Crystal & Theory & Remark & Result \\
\hline
film of LaRh₂(110) [Fd3̄m] on RbHoS₂(101̄1) [R3̄m] & r2SCAN+rVV10 & this method failed a lab check: work of separation & work of separation 1.23 J/m² \\
TaRu(111) [P4/mmm]/Sc₂Si₂O₇(010) [C2/m] & r2SCAN+rVV10 with HSE06 band edges & this method failed a lab check: a barrier's change between two metals on one substrate & electron barrier 1.57 eV; hole barrier 4.82 eV \\
CoSi on Si(001), with segregated Se & r2SCAN with HSE06 band edges & this method failed its lab check & electron barrier 0.43 eV; hole barrier 0.69 eV \\
Pa-3 PdAs2(111) on R-3c Al2O3(0001) & r2SCAN+rVV10 & - & shortest distance across 2.02 Å; interface dipole 0.30 eV \\